Q³ α-cristobalite SiO2(101) surface (4.9 SiOH nm⁻²), band of the rock of CH3 bonded to N (mixed with the C-C stretch of CH bonded to two C and Hf; the 2nd highest in wavenumber of 3 such; 3 modes per cell) at the reacting site after the step O-H* + HfCp(NMe2)3 → O-Hf(C5H5)(NMe2)2* + HNMe2, cell covering 1.6 square nanometres / r2SCAN+rVV10 (remark: the product may have lower forms) / weight of the assigned motion in the band: 60 %